Simulation summary

According to r2SCAN on r2SCAN+rVV10 geometries, a polar o-phase (Pca21) Hf0.5Zr0.5O2 (111) film with 5 layers of metal ions and vacuum on both sides (polar axis: c, cation order: alternating Hf/Zr planes, added O (as peroxide): 1 per face per 45 Å² cell) (remark: not checked against measurements; it may have no barrier to the lower form; only metastable) has an E_vac(P+ face) − E_vac(P− face) of -1.89 eV.
According to r2SCAN+rVV10, a free-standing (111) film of 10 cation layers cut from polar orthorhombic (Pca21) HfO2 (polar axis c, with 1 × (OH⁻ added on the positive face and H⁺ added on the negative face) per 45 Å² cell) (remark: not checked against measurements; sensitive to the arrangement of H) has an E_vac(P+ face) − E_vac(P− face) of 0.84 eV and a change in ionization potential relative to the bare film (from the bulk VBM, averaged over both surfaces) of -0.63 eV.